We ran HSE on C1 Nb2 Si1 (Pmn2<sub>1</sub>, no. 31) and found that its calculated energy band gap is 0.00 eV.
When epsilon-Cu<sub>3</sub>Sn (Pmmn, no. 59) (+1.5% shear deformation between [010] and [100]) is calculated with BEEF-vdW, the mean density of states in a window of roughly ±0.2 eV centred on E<sub>F</sub> is 0.274 states/eV per atom, the E<sub>strained</sub> − E<sub>unstrained</sub> is 0.547 meV per atom and the tangential stress is 0.769 GPa.